PBEsol run on theta-TaN(11-20) slab, 7.3 Å film finished: electronic DOS in a window of about ±0.2 eV centered on the Fermi energy = 0.533 states/eV per atom
r2SCAN run on Ca2N, thin (11-20)-oriented layer, about 9 Å thick finished: electronic DOS in a window of about ±0.2 eV centered on the Fermi energy = 0.313 states/eV per atom
PBE run on GeCSi6 (Cm, No. 8) finished: electronic DOS in a window of about ±0.2 eV centered on the Fermi energy = 0.032 states/eV per atom
PBEsol run on BaNi2AsP (I4mm), (100) surface, 7.9 Å film finished: electronic DOS in a window of about ±0.2 eV centered on the Fermi energy = 0.837 states/eV per atom
LDA run on PbSiGe2 (R3m, No. 160) finished: electronic DOS in a window of about ±0.2 eV centered on the Fermi energy = 0.123 states/eV per atom
PBEsol run on Fe2CoO3, (001) film, about 13 Å thick, with Sn for the outermost Fe finished: electronic DOS in a window of about ±0.2 eV centered on the Fermi energy = 0.464 states/eV per atom, spin polarization around the Fermi energy = -77.07 %, largest local spin magnetic moment μ_spin = 3.639 Bohr magnetons
PBE run on C54 TiSi2(001) slab (Fddd, No. 70), 4.3 Å film finished: electronic DOS in a window of about ±0.2 eV centered on the Fermi energy = 0.782 states/eV per atom
revPBE run on cubic TaC(001) slab, 4.4 Å film finished: electronic DOS in a window of about ±0.2 eV centered on the Fermi energy = 0.355 states/eV per atom
PBE run on Co2AlSi2 (P-3m1, No. 164) finished: electronic DOS in a window of about ±0.2 eV centered on the Fermi energy = 0.291 states/eV per atom
LDA run on β-ZrSi (Cmcm) finished: electronic DOS in a window of about ±0.2 eV centered on the Fermi energy = 0.273 states/eV per atom
PBEsol run on FeCoNi (P3m1, No. 156) finished: electronic DOS in a window of about ±0.2 eV centered on the Fermi energy = 1.271 states/eV per atom, average vF = 2.414 10⁵ m/s, spin polarization around the Fermi energy = -60.35 %, G_Hill = 61.47 GPa, E_Hill = 167.1 GPa, single-crystal elastic constant C11 = 307.5 GPa; vs observed: FeCoNi (fcc, Fm-3m): shear modulus = 62.1 GPa, Young's modulus = 162.3 GPa (tensile test)
PBE run on NiFe(100) slab (C2/m, No. 12), 12.3 Å film finished: electronic DOS in a window of about ±0.2 eV centered on the Fermi energy = 1.039 states/eV per atom, spin polarization around the Fermi energy = -67.71 %, largest local spin magnetic moment μ_spin = 2.832 Bohr magnetons
PBE run on ScV2N2Br(11-20) slab (P-6m2, No. 187), 6.2 Å film finished: electronic DOS in a window of about ±0.2 eV centered on the Fermi energy = 0.714 states/eV per atom
PBE run on TaMoN2(11-20) slab (P63/mmc, No. 194), 5.8 Å film finished: electronic DOS in a window of about ±0.2 eV centered on the Fermi energy = 0.413 states/eV per atom
PBEsol run on ε-AuSn2(100) slab, 3.5 Å film finished: electronic DOS in a window of about ±0.2 eV centered on the Fermi energy = 0.462 states/eV per atom
PBEsol run on ordered W0.5Mo0.5Si2(100) slab (C2/m, No. 12), 15.8 Å film finished: electronic DOS in a window of about ±0.2 eV centered on the Fermi energy = 0.316 states/eV per atom